Computed values

At the SevenNet-0 (machine-learned potential) level, cubic AgMgAuSn (#216) (pressurized to 4.5 GPa) shows a cell volume per atom of 18.9 Å^3/atom.